HSE06 hybrid DFT gives Zn on Ga's site next to interstitial Li in beta-Ga2O3 [C2/m] (charge +2, spin 1, on the Ga site with 4 O at a mean 1.84 Å, about Cs symmetry, nucleus: Ga with 6 O at 1.92 to 2.06 Å, 2.02 Å from the atom with the most spin, mean of 2 alike) (remark: the isotropic part lacks core polarization) a principal value of A(⁶⁹Ga) closest to zero of -28.6 MHz, a ⁶⁹Ga A-tensor eigenvalue of intermediate magnitude of -29.1 MHz and a ⁶⁹Ga A-tensor eigenvalue of largest magnitude of -29.4 MHz.

HSE06 hybrid DFT predicts that a pair made of Mn replacing Ga and O replacing N in hexagonal GaN (charge 0, spin 5/2, about Cs symmetry, nucleus: Ga with 4 N at 1.91 to 1.97 Å, 3.19 Å from the atom with the most spin, mean of 2 alike) (remark: the isotropic part lacks core polarization) has a principal value of A(⁶⁹Ga) closest to zero of 8.28 MHz, a ⁶⁹Ga A-tensor eigenvalue of intermediate magnitude of 8.99 MHz and a ⁶⁹Ga A-tensor eigenvalue of largest magnitude of 10.7 MHz.

HSE06 hybrid DFT predicts that a pair made of Sn replacing Ga and a vacancy on the As sublattice in ZB AsGa (charge +1, spin 1/2, about Cs symmetry, nucleus: Ga with 3 As at 2.48 to 2.50 Å, with the most spin) (remark: this charge is never the stable one; the isotropic part lacks core polarization) has a principal value of A(⁶⁹Ga) closest to zero of 1953 MHz, a ⁶⁹Ga A-tensor eigenvalue of intermediate magnitude of 1954 MHz and a ⁶⁹Ga A-tensor eigenvalue of largest magnitude of 2151 MHz.